First-principles data

Q: What does GGA-PBE give for HfZr2Ti3N6 (P3m1)?
A: The DOS near EF (about ±0.4 eV) is 0.383 states/eV per atom.

Task: estimate the GGA-PBEsol result for Sn on the Hf site (SnHf) in ε-hafnium(II) hydride (substituted fraction x = 1/16).
Answer: substitution energy 4.20 eV

Task: estimate the GGA-PBE result for a trigonal GaAl2Sb3(11-20) slab (P3m1) (4.4 Å thick film).
Answer: VBM depth below vacuum 5.04 eV

Q: What does r²SCAN give for a neutral Pd-on-Cu antisite in B2 PdCu (Pm-3m) (32-atom cell, Cu-rich)?
A: The defect formation enthalpy ΔHf is 0.89 eV.

Q: What does GGA-PBE give for a sheet of Al5InTeSe3S2 (remark: doubtful)?
A: The VBM depth below vacuum is 5.41 eV.

Q: What does GGA-PBE give for an orthorhombic ordered W0.5Mo1.5N(100) slab (Imm2) (6.3 Å thick film)?
A: The work function φ is 3.95 eV.

Q: What does PBE+D3(BJ) give for triclinic CuC2N2S2 (P-1)?
A: The DOS near EF (about ±0.4 eV) is 0.276 states/eV per atom.

Task: estimate the MACE-MPA-0+D3(BJ) (machine-learned potential) result for a (10-11)-oriented surface of rhombohedral Sc2O3 (scandium sesquioxide) (R-3c) (4.4 Å thick film).
Answer: surface energy per unit area 1.67 J/m^2

Task: estimate the PBE+D3 result for a rh-diindium trioxide(0001) slab (4.9 Å thick film).
Answer: calculated band gap 1.27 eV
Experiment gives bulk In2O3 (corundum type, R-3c) a band gap of 3.0 eV (approximate).

Q: What does HSE give for Ag on the Zn site (AgZn) (site 2 of 5) in trigonal CdZn5O6 (P3m1) (substituted fraction x = 1/20) (remark: doubtful)?
A: The cell spin magnetic moment is 1 μ_B.

Q: What does GGA-PBEsol give for Al on the Fe site (AlFe) (site 1 of 2) in orthorhombic MnFe2Ni5 (Cmmm) (25% Al doping)?
A: The DOS near EF (about ±0.4 eV) is 0.969 states/eV per atom, the spin polarisation near the Fermi level is -17.80 %, the cell spin magnetic moment is 18.24 μ_B and the largest on-site spin moment is 2.796 μ_B.

Task: estimate the AM05 result for Ta substituting for Ti in Hf3TiO8 (P-43m) (1 in 4).
Answer: cell spin magnetic moment 1.001 μ_B and largest on-site spin moment 0.302 μ_B